First-principles data

According to RPBE, the fcc Cu Σ59(553)/[11̄0] symmetric tilt boundary (remark: not checked against measurements) has a work of separation (W_sep) of 1.78 J m-2.